First-principles data

| Formula | Space group | Functional | Specific surface energy [J/m²] |
|---|---|---|---|
| Cu$_3$SiSe$_4$(110) | No. 121 | r2SCAN | 0.5 |